Computed values

r2SCAN predicts that the barium palladium silicide BaPdSi (space group P213) (face: (1 1 0)) has a surface energy of the most stable (110) termination of 0.65 J/m2. r2SCAN gives the rhodium palladium silicide RhPd3Si2 (space group Pn-3m) (face: (1 1 0)) a surface energy of the most stable (110) termination of 1.42 J/m2 and a work function of the most stable (110) termination of 4.69 eV.